Within DFT (PBEsol), Ba2Mo2PO5 (space group P4/mmm) (remark: without LO-TO splitting) is found to have a highest optical phonon frequency at Γ of 502 cm-1.

Within DFT (r2SCAN), CoPdNi3 intermetallic (space group Imm2) (uniaxial strain ∥ [001]: +2.4%, transverse dimensions constant) is found to have a computed band gap of 0.00 eV.

C4F6 (space group R-3m) (under an applied pressure of 1.5 GPa) was studied in HSE06+D3, where its change in cell volume equals -11.26 %.

Within B3LYP, C12H6Se6 (space group C2/c) is found to have a computed band gap of 2.08 eV.

lapieite (CuNiSbS3) (+1% biaxial strain in (001), no Poisson relaxation) was studied in SevenNet-l3i5+D3(BJ) (machine-learned potential) (remark: doubtful: it relaxed to a cell whose proportions differ from the given one's by over 8%), where its E_strained − E_unstrained equals 1.482 meV/atom and its average in-plane stress (tensile positive) equals 1.317 GPa.

strontium copper lead antimonide (SrCu2PbSb2) (space group P-3m1) was studied in DFT (r2SCAN), where its c33 equals 67.64 GPa, its c44 equals 29.23 GPa, its Hill-averaged Poisson ratio equals 0.275, its longitudinal wave velocity of the polycrystalline aggregate equals 3.639 km/s, its transverse sound velocity vt of the polycrystalline aggregate equals 2.027 km/s and its Debye temperature from elastic wave velocities equals 228.4 K.

Within DFT-LDA, titanium platinum telluride (TiPtTe4) (space group P2/m) is found to have a DOS within ~0.2 eV of EF of 0.649 states/eV per atom.

scandium palladium arsenide (ScPd5As) (space group P4/mmm) was studied in DFT (r2SCAN), where its unit-cell edge length a equals 4.009 Å, its lattice constant c equals 6.975 Å, its theoretical density equals 9.656 g/cm³ and its average nearest-neighbor distance ⟨dNN⟩ equals 2.597 Å.